crystal, space group, case, theory, remark, result
CdAl₄Sb₄Se, "R3m, No. 160", -, LDA, -, orientationally averaged effective hole mass (harmonic average) 0.182 m₀
KIrSe₂, "P3̄m1, No. 164", -, r²SCAN, -, orientationally averaged effective hole mass (harmonic average) 0.950 m₀; VRH shear modulus G 36.64 GPa; Young's modulus E in the Hill approximation 92.45 GPa; C11 138.6 GPa; C12 47.25 GPa
ZrPtS₄, "C2/m, No. 12", -, r2SCAN+D3(BJ), -, orientationally averaged effective hole mass (harmonic average) 0.857 m₀; relative energy vs. P2/m ordering -23.34 meV per atom
ordered W₀.₅Mo₀.₅S₀.₅Se₁.₅, "C2/m, No. 12", -, rev-vdW-DF2, -, orientationally averaged effective hole mass (harmonic average) 1.000 m₀
InB₄PSb₄, "I4̄, No. 82", -, SCAN+rVV10, -, orientationally averaged effective hole mass (harmonic average) 0.229 m₀
ordered BeAg₂Si₀.₅Ge₀.₅S₄, "Amm2, No. 38", -, r²SCAN, doubtful, orientationally averaged effective hole mass (harmonic average) 0.591 m₀
CsK₂Au₃C₆, "C2/m, No. 12", -, r²SCAN, -, orientationally averaged effective hole mass (harmonic average) 0.709 m₀
LiSc₂BiO₆, "R3, No. 146", -1.5% biaxial strain in the (0001) plane, r²SCAN, doubtful, orientationally averaged effective hole mass (harmonic average) 1.922 m₀
C8H8I4, P21/c, +3% uniaxial strain along [010], r²SCAN, -, orientationally averaged effective hole mass (harmonic average) 1.384 m₀
Xe, Fm-3m, -, LDA+SOC, -, orientationally averaged effective hole mass (harmonic average) 1.723 m₀
GeAt₂, "P6₃mc, No. 186", -, r2SCAN+rVV10, -, orientationally averaged effective hole mass (harmonic average) 1.069 m₀
ordered Sn₀.₄Ge₀.₆S₀.₂Te₀.₈, "C2/m, No. 12", -, r²SCAN, doubtful: the gap is so narrow that the bands may be inverted, orientationally averaged effective hole mass (harmonic average) 0.028 m₀